Computed values

We ran rev-vdW-DF2 on a neutral Se vacancy in MgIn2Se4 (space group Fd-3m) (28-atom cell, from the pure elements) (remark: doubtful: it includes the strain energy of another functional's geometry) and found that its formation enthalpy is 2.09 eV.
When the neutral point defect Va(Al) (site 3 of 6) in monoclinic Al₂AsSb (space group Pm) (24-atom supercell, referenced to the pure elements) is calculated with r2SCAN meta-GGA (remark: doubtful), the formation enthalpy is 2.81 eV.
We ran BEEF-vdW on a neutral Pd vacancy (site 2 of 3) in Pd3Al (space group P4/mbm) (32-atom cell, Al-rich) (remark: doubtful) and found that its formation enthalpy is 0.69 eV.
We ran r2SCAN meta-GGA on the neutral point defect Va(N) (site 2 of 2) in trigonal TaWN (space group P31m) (27-atom supercell, referenced to the pure elements) and found that its formation enthalpy is 2.11 eV.
When the neutral point defect Va(Mo) (site 2 of 4) in triclinic Mo₄STe₇ (space group P1) (24-atom supercell, referenced to the pure elements) is calculated with optB88-vdW (remark: doubtful: it includes the strain energy of another functional's geometry), the formation enthalpy is 2.53 eV.
When the neutral point defect Rh(Nb) in tetragonal NbRhPtPd (space group I4̄m2) (32-atom supercell, referenced to the pure elements) is calculated with AM05 (remark: doubtful: it includes the strain energy of another functional's geometry), the formation enthalpy is 2.23 eV.
We ran SevenNet-l3i5 (machine-learned potential) on a neutral In vacancy in TaFe4In (space group F-43m) (24-atom cell, from the pure elements) and found that its formation enthalpy is 1.78 eV.
We ran HSE06 hybrid DFT on the neutral point defect Va(Mg) in orthorhombic magnesium molybdate (MgMoO₄) (space group Cmcm) (36-atom supercell, referenced to the pure elements) and found that its formation enthalpy is 10.49 eV.
We ran DFT-LDA on a neutral Ni vacancy (site 5 of 6) in Pt2Ni6Ge3Si5 (space group Pm) (32-atom cell, from the pure elements) (remark: doubtful: it includes the strain energy of another functional's geometry) and found that its formation enthalpy is 1.83 eV.
When the neutral point defect C(Si) (site 11 of 11) in monoclinic Ge₄Si₁₁C (space group Cm) (32-atom supercell, referenced to the pure elements) is calculated with DFT-LDA (remark: doubtful: it includes the strain energy of another functional's geometry), the formation enthalpy is 1.69 eV.
When a neutral Sb-on-Ru antisite in HfRuSb (space group F-43m) (24-atom cell, from the pure elements) is calculated with HSE06 hybrid DFT (remark: doubtful: it includes the strain energy of another functional's geometry), the formation enthalpy is -0.09 eV.
When a neutral Nb-on-Ga antisite in Nb2Co2GaBi (space group I-42d) (24-atom cell, from the pure elements) is calculated with r2SCAN+rVV10, the formation enthalpy is 3.12 eV.
When a neutral O vacancy (site 1 of 6) in Zr3HfO8 (space group Pmm2) (24-atom cell, from the pure elements) is calculated with r2SCAN+rVV10 (remark: doubtful: it includes the strain energy of another functional's geometry), the formation enthalpy is 6.68 eV.
We ran r2SCAN meta-GGA on the neutral point defect Va(Li) in orthorhombic Li₂FeAlO₄ (space group Pmn2₁) (32-atom supercell, referenced to the pure elements) (remark: doubtful: it includes the strain energy of another functional's geometry) and found that its formation enthalpy is 5.05 eV.
We ran HSE06 hybrid DFT on the neutral point defect Hᵢ in tetragonal Pt₅GaAs (space group P4/mmm) (28-atom supercell, referenced to the pure elements) (remark: doubtful: it includes the strain energy of another functional's geometry) and found that its formation enthalpy is 2.21 eV.
We ran r2SCAN+SOC on a neutral Pt vacancy (next to 3 Se and 3 Te) in PtSeTe (space group P-3m1) (36-atom cell, from the pure elements) (remark: doubtful: it includes the strain energy of another functional's geometry) and found that its formation enthalpy is 1.96 eV.
When the neutral point defect Va(Ta) in tetragonal Ta₂RuPt (space group I4/mmm) (32-atom supercell, referenced to the pure elements) is calculated with PET-OMAD-S (machine-learned potential), the formation enthalpy is 2.46 eV.
When the neutral point defect Hᵢ in tetragonal HfNiAl₅ (space group P4/mmm) (28-atom supercell, referenced to the pure elements) is calculated with GGA-PBEsol, the formation enthalpy is 0.07 eV.
When the neutral point defect In(Ga) in monoclinic In₃GaTeS₃ (space group Pm) (32-atom supercell, referenced to the pure elements) is calculated with r2SCAN meta-GGA, the formation enthalpy is -0.18 eV.
When the neutral point defect Va(Al) (5-fold site) in tetragonal La₂AuZn₄Al₃ (space group P4̄m2) (30-atom supercell, referenced to the pure elements) is calculated with GGA-PBEsol, the formation enthalpy is 1.60 eV.
When a neutral H interstitial in Ca3Ga5 (space group P21/m) (32-atom cell, Ga-rich) is calculated with GGA-PBEsol, the formation enthalpy is -0.22 eV.
When a neutral P vacancy (site 4 of 5) in Ga8P5As3 (space group R3m) (48-atom cell, from the pure elements) is calculated with PET-MAD-S 1.6 (machine-learned potential), the formation enthalpy is 3.68 eV.
When the neutral point defect Te(Ti) in trigonal ZrTiSe₃Te (space group P3m1) (54-atom supercell, referenced to the pure elements) is calculated with rVV10, the formation enthalpy is 3.25 eV.
We ran HSE06 hybrid DFT on the neutral point defect Pt(Sc) in hexagonal ScPt₃Al₂ (space group P6₃/mmc) (48-atom supercell, referenced to the pure elements) (remark: doubtful: it includes the strain energy of another functional's geometry) and found that its formation enthalpy is 3.29 eV.